{"compound": "Zr in place of Hf at the 180° domain wall on (100) in polar orthorhombic (Pca21) Hf0.5Zr0.5O2", "system": "with the tetragonal pattern kept and the polar layers in register, cations ordered in planes that alternate along c, charge 0, defect at (0, 0, 0) of the non-polar parent's cell, one defect per 51 Å² of wall", "method": "r2SCAN+rVV10", "remark": "not checked against measurements; the fixed cell favours places midway through a step", "defect–domain-wall binding energy (positive = attractive) [eV]": 0.008}